Computed values

According to PBE+D3(BJ), Cd3Cu5O8 in #44 (keeping the Cd3Sn5O8 lattice) has a mean distance to the nearest neighbour of 1.979 Å and a mean distance from the Cu site to its 4 nearest neighbours of 1.936 Å.

According to PBEsol, SbFeSe3 in R3 (+1.6% uniaxial strain along [11-20], other dimensions held) has a mean distance to the nearest neighbour of 2.490 Å, a shortest distance from Se to its first shell of neighbours of 2.421 Å and a longest distance from Se to its first shell of neighbours of 2.888 Å.

According to PBEsol, HfO2 in Pca21 (+2% uniaxial strain along [100], other dimensions held) has a mean distance to the nearest neighbour of 2.057 Å, a shortest distance from Hf to its first shell of neighbours of 2.030 Å and a longest distance from Hf to its first shell of neighbours of 2.271 Å.

At the PBE level, CdMnSeTe in #119 (keeping the CdZnSeTe lattice) shows a mean distance to the nearest neighbour of 2.625 Å and a mean distance from the Mn site to its 4 nearest neighbours of 2.624 Å.

According to PBEsol, ZrTiO4 in #13 ((010)-plane biaxial strain: +2%, cell clamped out of plane) has a mean distance to the nearest neighbour of 1.972 Å, a shortest distance from Zr to its first shell of neighbours of 2.075 Å and a longest distance from Zr to its first shell of neighbours of 2.126 Å.

At the PBE level, GaAl2As2P in #8 (+3.6% strain along [100], no Poisson relaxation) shows a mean distance to the nearest neighbour of 2.448 Å, a shortest distance from As to its first shell of neighbours of 2.485 Å and a longest distance from As to its first shell of neighbours of 2.551 Å.

At the r2SCAN level, Sc2InAlO6 in P-6m2 (on the lattice of Sc2GaAlO6) shows a mean distance to the nearest neighbour of 1.943 Å and a mean distance from the In site to its 5 nearest neighbours of 1.979 Å.

According to PBEsol, InBN2 in #156 (keeping the GaBN2 lattice) has a mean distance to the nearest neighbour of 1.611 Å and a mean distance from the In site to its 4 nearest neighbours of 1.952 Å.

At the PBEsol level, InY2AlN4 in #156 ((0001)-plane biaxial strain: +1%, cell clamped out of plane) shows a mean distance to the nearest neighbour of 2.097 Å, a shortest distance from In to its first shell of neighbours of 2.181 Å and a longest distance from In to its first shell of neighbours of 2.193 Å.

According to r2SCAN, In4TeSe2S in #42 ((001)-plane biaxial strain: -3%, cell clamped out of plane) has a mean distance to the nearest neighbour of 2.762 Å, a shortest distance from In to its first shell of neighbours of 2.483 Å and a longest distance from In to its first shell of neighbours of 3.487 Å.

At the PBE level, In3Al2PSb4 in R3m (on the lattice of In3Ga2PSb4) shows a mean distance to the nearest neighbour of 2.670 Å.

At the LDA level, TiFe5Co6 in #10 ([001]–[010] shear strain: +1.5%) shows a mean distance to the nearest neighbour of 2.379 Å, a shortest distance from Fe to its first shell of neighbours of 2.365 Å and a longest distance from Fe to its first shell of neighbours of 2.848 Å.

At the PBE level, CsPbI3 in #221 (keeping the CsPbBr3 lattice) shows a mean distance to the nearest neighbour of 3.254 Å and a mean distance from the I site to its 2 nearest neighbours of 3.005 Å.

According to PBEsol, Sn3SSeTe in I4mm (on the lattice of Ge3SSeTe) has a mean distance to the nearest neighbour of 2.763 Å and a mean distance from the Sn site to its first shell of neighbours of 2.830 Å.

According to PBEsol, NaLaTi2O6 in #121 ([110]–[001] shear strain: +4.5%) has a mean distance to the nearest neighbour of 2.020 Å, a shortest distance from O to its first shell of neighbours of 1.887 Å and a longest distance from O to its first shell of neighbours of 2.008 Å.

At the PBEsol level, a 2D slab of HfZrSnSe6 (biaxial strain ε∥ = +4.5%) shows a mean distance to the nearest neighbour of 2.672 Å, a height between the outermost atoms of 3.210 Å, a shortest distance from Se to its first shell of neighbours of 2.622 Å and a longest distance from Se to its first shell of neighbours of 2.860 Å.

According to r2SCAN, stannite Cu2HgSnSe4 (+4.5% strain along [001], no Poisson relaxation) has a mean distance to the nearest neighbour of 2.512 Å, a shortest distance from Hg to its first shell of neighbours of 2.724 Å and a longest distance from Hg to its first shell of neighbours of 2.724 Å.

At the PBE level, BaZrSb6 in #12 ((001)-plane biaxial strain: +2.4%, cell clamped out of plane) shows a mean distance to the nearest neighbour of 2.999 Å, a shortest distance from Sb to its first shell of neighbours of 2.874 Å and a longest distance from Sb to its first shell of neighbours of 3.068 Å.

According to PBE, B2 AgMg in Pm-3m (on the lattice of AgCd) has a mean distance to the nearest neighbour of 2.928 Å and a mean distance from the Mg site to its 8 nearest neighbours of 2.928 Å.

According to PBE, CoCu in #12 ([001]–[010] shear strain: +2.25%) has a mean distance to the nearest neighbour of 2.441 Å, a shortest distance from Cu to its first shell of neighbours of 2.458 Å and a longest distance from Cu to its first shell of neighbours of 2.645 Å.

According to LDA, Al3P3N8 in P-6 (on the lattice of Al3V3N8) has a mean distance to the nearest neighbour of 1.712 Å and a mean distance from the P site to its 4 nearest neighbours of 1.738 Å.

According to PBEsol, a sheet of CeTe3 has a mean distance to the nearest neighbour of 3.141 Å, a height between the outermost atoms of 8.972 Å, a lattice constant a of 4.352 Å and a mean distance from the Ce site to its 9 nearest neighbours of 3.230 Å.

At the PBEsol level, Ca2Hf2SiCl5 in #71 (keeping the Sr2Hf2SiCl5 lattice) shows a mean distance to the nearest neighbour of 2.644 Å and a mean distance from the Ca site to its 7 nearest neighbours of 2.906 Å.

At the PBEsol level, ReMoO6 in #90 (keeping the WMoO6 lattice) shows a mean distance to the nearest neighbour of 1.823 Å and a mean distance from the Re site to its 5 nearest neighbours of 1.851 Å.